Computed values

crystal  space group  case  method  remark  result
(10-10) rhombohedral Hf1 Mg1 Sn2 surface  R-3m  3.8 Å film  r2SCAN  -  average nearest-neighbor distance ⟨dNN⟩ 2.997 Å; geometric slab thickness excluding atomic radii 3.313 Å; closest atom–atom distance 2.823 Å
(1 1 0) orthorhombic Al1 N1 Zr3 surface  Cmcm  9.6 Å film  r2SCAN  -  average nearest-neighbor distance ⟨dNN⟩ 2.326 Å; geometric slab thickness excluding atomic radii 8.430 Å; closest atom–atom distance 2.067 Å
NbFeGe  Pnma  (010) surface, 5.7 Å film  r2SCAN  -  average nearest-neighbor distance ⟨dNN⟩ 2.425 Å; geometric slab thickness excluding atomic radii 4.391 Å; closest atom–atom distance 2.390 Å
(0 1 0) monoclinic Ag1 Cd2 Ga1 Se4 surface  Cm  6.3 Å film  HSE06  -  average nearest-neighbor distance ⟨dNN⟩ 2.479 Å; geometric slab thickness excluding atomic radii 4.843 Å; closest atom–atom distance 2.323 Å
(0 0 1) triclinic Au5 Pd4 Sc1 surface  P-1  6.1 Å film  r2SCAN  -  average nearest-neighbor distance ⟨dNN⟩ 2.714 Å; geometric slab thickness excluding atomic radii 4.820 Å; closest atom–atom distance 2.638 Å
La1 Mg3  -  thin film exposing the (0001) face, about 8 Å thick, with Ca for the outermost La  PBEsol  -  average nearest-neighbor distance ⟨dNN⟩ 3.239 Å; vertical distance between the top and bottom atoms 5.385 Å; minimum distance d_min from a substitution site to any atom in the rest of the slab 3.369 Å
Ta2 W1  -  thin film exposing the (110) face, about 9 Å thick ({611} on the underlying cubic axes), with Mn for the outermost W  PBEsol  -  average nearest-neighbor distance ⟨dNN⟩ 2.634 Å; vertical distance between the top and bottom atoms 8.306 Å; minimum distance d_min from a substitution site to any atom in the rest of the slab 2.526 Å
YbTaO4  P2/c  (010) surface, 5.3 Å film  r2SCAN  -  average nearest-neighbor distance ⟨dNN⟩ 1.934 Å; geometric slab thickness excluding atomic radii 4.508 Å; closest atom–atom distance 1.837 Å
(1 0 0) tetragonal Ga1 I5 Rb4 surface  I4  16.9 Å film  r2SCAN  -  average nearest-neighbor distance ⟨dNN⟩ 3.415 Å; geometric slab thickness excluding atomic radii 16.30 Å; closest atom–atom distance 2.938 Å
(1 0 0) tetragonal Ge1 Ir1 Mg1 surface  P4/nmm  12.2 Å film  r2SCAN  -  average nearest-neighbor distance ⟨dNN⟩ 2.533 Å; geometric slab thickness excluding atomic radii 11.11 Å; closest atom–atom distance 2.390 Å
(1 0 0) tetragonal Ba1 Fe1 P2 Rh1 surface  I-4m2  5.8 Å film  r2SCAN  -  average nearest-neighbor distance ⟨dNN⟩ 2.454 Å; geometric slab thickness excluding atomic radii 4.117 Å; closest atom–atom distance 2.193 Å
(0 1 0) orthorhombic Sb4 Se3 Te3 surface  Immm  6.0 Å film  PBEsol  -  average nearest-neighbor distance ⟨dNN⟩ 2.776 Å; geometric slab thickness excluding atomic radii 3.843 Å; closest atom–atom distance 2.592 Å
PaO2  Fm-3m  (110) surface, 7.6 Å film  r2SCAN  -  average nearest-neighbor distance ⟨dNN⟩ 2.230 Å; geometric slab thickness excluding atomic radii 5.702 Å; closest atom–atom distance 2.191 Å
(0 1 0) monoclinic C2 N1 Y6 surface  C2/m  5.3 Å film  r2SCAN  -  average nearest-neighbor distance ⟨dNN⟩ 2.288 Å; geometric slab thickness excluding atomic radii 3.714 Å; closest atom–atom distance 2.189 Å
(0 1 0) triclinic Ir2 Mn1 Ni6 surface  P-1  8.5 Å film  r2SCAN  not the ground state  average nearest-neighbor distance ⟨dNN⟩ 2.443 Å; geometric slab thickness excluding atomic radii 7.676 Å; closest atom–atom distance 2.397 Å
(1 1 0) monoclinic Cu3 S2 Tl1 surface  C2/m  10.9 Å film  r2SCAN  -  average nearest-neighbor distance ⟨dNN⟩ 2.355 Å; geometric slab thickness excluding atomic radii 10.39 Å; closest atom–atom distance 2.141 Å
FrGaS2  C2/c  (001) surface, 10.9 Å film  HSE06  -  average nearest-neighbor distance ⟨dNN⟩ 2.577 Å; geometric slab thickness excluding atomic radii 10.01 Å; closest atom–atom distance 2.096 Å
Au1 Si1 Y1  -  thin film exposing the (001) face, about 12 Å thick (on the ordered crystal's own axes), with Gd for the outermost Y  PBEsol  -  average nearest-neighbor distance ⟨dNN⟩ 2.690 Å; vertical distance between the top and bottom atoms 10.55 Å; minimum distance d_min from a substitution site to any atom in the rest of the slab 2.946 Å
Ta3Nb2Fe  Cmmm  (100) surface, 9.0 Å film  r2SCAN  -  average nearest-neighbor distance ⟨dNN⟩ 2.719 Å; geometric slab thickness excluding atomic radii 6.889 Å; closest atom–atom distance 2.562 Å
(0 1 0) triclinic Al1 In1 Se2 surface  P-1  5.0 Å film  PBEsol  -  average nearest-neighbor distance ⟨dNN⟩ 2.562 Å; geometric slab thickness excluding atomic radii 2.998 Å; closest atom–atom distance 2.392 Å
(0 0 1) monoclinic In3 Pd2 Sr2 surface  C2/m  20.9 Å film  r2SCAN  -  average nearest-neighbor distance ⟨dNN⟩ 2.860 Å; geometric slab thickness excluding atomic radii 19.71 Å; closest atom–atom distance 2.732 Å
Ti2V2Ir  I4/mmm  (110) surface, 8.6 Å film  r2SCAN  -  average nearest-neighbor distance ⟨dNN⟩ 2.512 Å; geometric slab thickness excluding atomic radii 6.602 Å; closest atom–atom distance 2.376 Å
(1 1 0) tetragonal Hf2 Pt1 V1 surface  P4/mmm  9.2 Å film  r2SCAN  -  average nearest-neighbor distance ⟨dNN⟩ 2.769 Å; geometric slab thickness excluding atomic radii 7.056 Å; closest atom–atom distance 2.746 Å
(1 0 0) monoclinic Ni1 S8 Zr4 surface  C2/m  12.5 Å film  PBEsol  -  average nearest-neighbor distance ⟨dNN⟩ 2.410 Å; geometric slab thickness excluding atomic radii 12.14 Å; closest atom–atom distance 2.288 Å